crystal	space group	functional	result
NdLuF6	Pmc21	r²SCAN	density 7.18 g/cm³; energy above competing phases 17 meV/atom
(210) HgS2 surface	Pa-3	r²SCAN	surface energy 0.27 J/m²
Zn3HfTi2N6	P31m	r2SCANh, of the electrons alone, at long wavelengths	birefringence 0.371; refractive index 2.921
LaPd4Ag	Cmmm	r²SCAN	density 9.84 g/cm³; energy above competing phases 20 meV/atom; cohesive energy 4.43 eV/atom; states at Fermi level 0.43 per eV per atom